DFT results

Compound, Space group, Method, Remark, Result
GeVO₄, I4₁md, r2SCAN+U, -, maximum atomic magnetic moment μ_max 0.82 μB; μ_0M_s 0.00 T; energy gain of the FM state over the most stable alternative spin configuration -2 meV per magnetic atom
SrV₂O₅, Pmmn, HSE, -, maximum atomic magnetic moment μ_max 0.70 μB; μ_0M_s 0.00 T; energy gain of the FM state over the most stable alternative spin configuration -13 meV per magnetic atom
TlSnNb₂S₄, P3̄m1, r2SCAN+rVV10, the magnetic order is undecided, maximum atomic magnetic moment μ_max 0.14 μB; μ_0M_s 0.02 T; magnitude of the spin polarization at the Fermi level 19 %; energy gain of the FM state over the most stable alternative spin configuration 0.0 meV per magnetic atom
Y₂UZrN₅H, P1, r²SCAN, -, maximum atomic magnetic moment μ_max 1.18 μB; μ_0M_s 0.00 T; magnitude of the spin polarization at the Fermi level 0.00 %; energy gain of the FM state over the most stable alternative spin configuration -8 meV per magnetic atom
GdBi₁₅Te₁₅Se₁₆S, P1, r2SCAN+rVV10, the magnetic order is undecided, maximum atomic magnetic moment μ_max 7.01 μB
B2 TiCo, Pm3̄m, r²SCAN, -, maximum atomic magnetic moment μ_max 1.40 μB; μ_0M_s 0.39 T; magnitude of the spin polarization at the Fermi level 66 %; energy gain of the FM state over the most stable alternative spin configuration 84 meV per magnetic atom
RhPt₂, Cmcm, r2SCAN+rVV10, the magnetic order is undecided, maximum atomic magnetic moment μ_max 0.82 μB; μ_0M_s 0.39 T; magnitude of the spin polarization at the Fermi level 12 %; energy gain of the FM state over the most stable alternative spin configuration 2 meV per magnetic atom
NiIr₃O₆, P2/m, r²SCAN, -, maximum atomic magnetic moment μ_max 1.57 μB; μ_0M_s 0.17 T; magnitude of the spin polarization at the Fermi level 50 %; energy gain of the FM state over the most stable alternative spin configuration 12 meV per magnetic atom
Ba₇LaCu₄(CO₄)(AsO₄)₇, Pm, r2SCAN+U, -, maximum atomic magnetic moment μ_max 0.71 μB; μ_0M_s 0.00 T; energy gain of the FM state over the most stable alternative spin configuration -10 meV per magnetic atom
Ag₈Ta₇TeF₄₈, Amm2, r²SCAN, the magnetic order is undecided, maximum atomic magnetic moment μ_max 0.13 μB; μ_0M_s 0.01 T
NiMo2O7, P21, r2SCAN+U, -, maximum atomic magnetic moment μ_max 1.70 μB; μ_0M_s 0.00 T; energy gain of the FM state over the most stable alternative spin configuration -1 meV per magnetic atom
GdHf₁₆V(CN₂)₉N₁₈, P3, r²SCAN, the magnetic order is undecided, maximum atomic magnetic moment μ_max 6.88 μB; μ_0M_s 0.10 T; energy gain of the FM state over the most stable alternative spin configuration 0.0 meV per magnetic atom